First-principles data

PBEsol+DMFT at 600 K run on rhombohedral Mn2O3 (manganese(III) oxide) (R-3), double counting: following, kelvin: 600 finished: relative spectral weight of the magnetic ions at the poorer edge of that gap = 43 %